Computed values

tetragonal BaCu2GeO4(1 0 2) (I4_1/acd, tetragonal) was studied in r2SCAN+U, where its surface energy γ equals 0.40 J/m^2.
orthorhombic ordered Cs0.75K0.25Se(1 0 3) (Immm, orthorhombic) was studied in r2SCAN+rVV10, where its surface energy γ equals 0.27 J/m^2.